Calculated properties

| formula | symmetry | method | volume [Å³/atom] |
|---|---|---|---|
| TaSiP | P4/nmm | r2SCAN | 15.1 |